DFT results

Calculations on an isolated 1.83 nm thick (112) slab of tetragonal Al3Ti (I4/mmm) (D0₂₂ (tI8) phase, 8-atomic-layer film, temperature 300 K, current flowing along [11-1]) with r²SCAN (remark: not checked against measurements; magnetic here, unlike the bulk, perhaps spuriously; functionals differ widely on its moments) yield a width-normalized ballistic conductance of 8.27 G₀/nm, a ballistic conductance normalised to cross-sectional area of 0.351 ×10¹⁵ S/m², a ratio of ballistic conductance per cross-sectional area to that of the bulk of 0.680, a σ/σ_bulk in the constant relaxation time approximation with τ = τ_bulk of 0.432 and a ratio of majority-spin to total ballistic conductance of 52 %.
With RPBE on rescaled r2SCAN geometries, we obtain for an isolated 0.62 nm thick (110) slab of cubic CoSi (P213) (Si-terminated 12-layer film, both faces cut 0.58 Å above the next Co/Si layer, one-sided ordered H adsorption of 3.7 atoms/nm² on top, at 300 K, conduction along [1-10]) (remark: not checked against measurements; functionals differ widely on its moments) a width-normalized ballistic conductance at ΔEF = -0.2 eV of 2.38 G₀/nm, a width-normalized ballistic conductance at ΔEF = -0.1 eV of 2.30 G₀/nm, a width-normalized ballistic conductance at ΔEF = +0.1 eV of 2.67 G₀/nm and a width-normalized ballistic conductance at ΔEF = +0.2 eV of 2.77 G₀/nm.
Calculations on an isolated 0.68 nm thick (112) slab of tetragonal NbAs (I41md) (asymmetric slab of 6 atomic layers, ordered O adlayer of 3.2 atoms/nm² on the Nb-terminated top surface, T = 300 K, transport along [11-1]) with RPBE on rescaled r2SCAN geometries (remark: not checked against measurements; functionals differ widely on its moments; another spin state competes) yield a width-normalized ballistic conductance of 2.21 G₀/nm, a ballistic conductance normalised to cross-sectional area of 0.250 ×10¹⁵ S/m², a ratio of ballistic conductance per cross-sectional area to that of the bulk of 7.85, a σ/σ_bulk in the constant relaxation time approximation with τ = τ_bulk of 4.38 and a ratio of majority-spin to total ballistic conductance of 44 %.
With PBEsol on rescaled r2SCAN geometries, we obtain for an isolated 1.2 nm thick (10-10) slab of hexagonal TaSi2 (P6222) ([0001] transport at 300 K, 17-atomic-layer slab with two Si-terminated surfaces, each cleaved 0.66 Å above the underlying Si layer) (remark: not checked against measurements) a width-normalized ballistic conductance at ΔEF = -0.2 eV of 2.70 G₀/nm, a width-normalized ballistic conductance at ΔEF = -0.1 eV of 4.37 G₀/nm, a width-normalized ballistic conductance at ΔEF = +0.1 eV of 5.88 G₀/nm and a width-normalized ballistic conductance at ΔEF = +0.2 eV of 5.12 G₀/nm.
With r²SCAN, we obtain for an isolated 1.06 nm thick (100) slab of cubic TiN (Fm-3m) (5 layers of atoms, upper face decorated with ordered nitrogen adatoms (5.6 nm⁻²), J ∥ [001], T = 300 K) (remark: not checked against measurements; the adsorbed layer is unstable against desorbing as molecules) a width-normalized ballistic conductance of 13.5 G₀/nm, a ballistic conductance normalised to cross-sectional area of 0.990 ×10¹⁵ S/m², a ratio of ballistic conductance per cross-sectional area to that of the bulk of 0.880, a σ/σ_bulk in the constant relaxation time approximation with τ = τ_bulk of 0.725 and a fraction of the adsorbate-free film's ballistic conductance along the same lattice direction of 0.840.
With PBEsol + non-self-consistent spin-orbit coupling on rescaled r2SCAN geometries, we obtain for an isolated 1.22 nm thick (101) slab of tetragonal Al3Zr (I4/mmm) (D023, 25 atomic planes, Al on top and bottom, termination cut 0.49 Å over the next Al layer, 300 K, j ∥ [010]) (remark: not checked against measurements) a width-normalized ballistic conductance of 6.18 G₀/nm, a ballistic conductance normalised to cross-sectional area of 0.395 ×10¹⁵ S/m², a ratio of ballistic conductance per cross-sectional area to that of the bulk of 0.894 and a σ/σ_bulk in the constant relaxation time approximation with τ = τ_bulk of 0.357.
Calculations on an isolated 1.48 nm thick (0001) slab of hexagonal VSi2 (P6222) (number of atomic layers: 7, T: 300 K, transport axis: [11-20]) with RPBE on rescaled r2SCAN geometries (remark: not checked against measurements) yield a width-normalized ballistic conductance at ΔEF = -0.2 eV of 6.50 G₀/nm, a width-normalized ballistic conductance at ΔEF = -0.1 eV of 6.14 G₀/nm, a width-normalized ballistic conductance at ΔEF = +0.1 eV of 6.19 G₀/nm and a width-normalized ballistic conductance at ΔEF = +0.2 eV of 6.16 G₀/nm.
Calculations on an isolated 1.91 nm thick (110) slab of orthorhombic ZrSi2 (Cmcm) ([1-10] transport at 300 K, 32-atomic-layer slab with two Si-terminated surfaces, each cleaved 0.37 Å above the underlying Si layer) with r²SCAN (remark: not checked against measurements) yield a width-normalized ballistic conductance at ΔEF = -0.2 eV of 3.38 G₀/nm, a width-normalized ballistic conductance at ΔEF = -0.1 eV of 3.94 G₀/nm, a width-normalized ballistic conductance at ΔEF = +0.1 eV of 3.23 G₀/nm and a width-normalized ballistic conductance at ΔEF = +0.2 eV of 3.48 G₀/nm.